one Ar atom on free-standing graphene with a divacancy whose 4 rim atoms are replaced by N by transition-state theory on RPBE-D3(0) on r2SCAN+rVV10 geometries (remark: not checked against measurements; rough, by a factor of ten or more; no tunnelling) => log10 of the rate of crossing the barrier through the sheet in s⁻¹ (per opening, from the gas at 1 bar, 25 °C) -100.9, log10 of the rate of crossing the barrier through the sheet in s⁻¹ (per opening, from the gas at 1 bar, 400 °C) -41.5
HCl/porous graphene (one molecule, free-standing sheet, fused two-ring C10 unit removed, 8 rim atoms with one H each) by transition-state theory on r2SCAN+rVV10 (remark: not checked against measurements; rough, by a factor of ten or more; no tunnelling) => log10 of the rate of crossing the barrier through the sheet in s⁻¹ (per opening, from the gas at 1 bar, 25 °C) 1.7, log10 of the prefactor for crossing the barrier through the sheet in s⁻¹ (per opening, from the gas at 1 bar, 25 °C) 4.9, log10 of the rate of crossing the barrier through the sheet in s⁻¹ (per opening, from the gas at 1 bar, 400 °C) 4.0, log10 of the prefactor for crossing the barrier through the sheet in s⁻¹ (per opening, from the gas at 1 bar, 400 °C) 5.5
one O2 molecule on free-standing monolayer h-BN with a four-atom hole (one N and its three neighbours) whose 6 rim atoms are replaced by O by transition-state theory on r2SCAN+rVV10 (remark: not checked against measurements; rough, by a factor of ten or more; no tunnelling) => log10 of the rate of crossing the barrier through the sheet in s⁻¹ (per opening, from the gas at 1 bar, 25 °C) -2.4, log10 of the prefactor for crossing the barrier through the sheet in s⁻¹ (per opening, from the gas at 1 bar, 25 °C) 3.8, log10 of the rate of crossing the barrier through the sheet in s⁻¹ (per opening, from the gas at 1 bar, 400 °C) 1.7, log10 of the prefactor for crossing the barrier through the sheet in s⁻¹ (per opening, from the gas at 1 bar, 400 °C) 4.5
one Ne atom on free-standing monolayer h-BN with a ten-atom hole (two fused rings) whose 8 rim atoms each carry one H, the relaxed defect's two sides differ, and one is called the upper by transition-state theory on RPBE-D3(0) on r2SCAN+rVV10 geometries (remark: not checked against measurements; rough, by a factor of ten or more; no tunnelling) => log10 of the rate of crossing the barrier through the sheet in s⁻¹ (per opening, from the gas at 1 bar, 25 °C) 6.8, log10 of the rate of crossing the barrier through the sheet in s⁻¹ (per opening, from the gas at 1 bar, 400 °C) 6.8
NO (one molecule) on hexagonal bilayer SiO2 (free-standing, no defects) by transition-state theory on r2SCAN+rVV10 (remark: not checked against measurements; rough, by a factor of ten or more; no tunnelling) => log10 of the rate of crossing the barrier through the sheet in s⁻¹ (per opening, from the gas at 1 bar, 25 °C) -2.7, log10 of the prefactor for crossing the barrier through the sheet in s⁻¹ (per opening, from the gas at 1 bar, 25 °C) 3.9, log10 of the rate of crossing the barrier through the sheet in s⁻¹ (per opening, from the gas at 1 bar, 400 °C) 1.6, log10 of the prefactor for crossing the barrier through the sheet in s⁻¹ (per opening, from the gas at 1 bar, 400 °C) 4.5
one Ar atom on free-standing monolayer h-BN with a triangular nine-atom hole (six B and three N) whose 9 rim atoms each carry one H by transition-state theory on rev-vdW-DF2 on r2SCAN+rVV10 geometries (remark: not checked against measurements; rough, by a factor of ten or more; no tunnelling) => log10 of the rate of crossing the barrier through the sheet in s⁻¹ (per opening, from the gas at 1 bar, 25 °C) 5.0, log10 of the rate of crossing the barrier through the sheet in s⁻¹ (per opening, from the gas at 1 bar, 400 °C) 5.9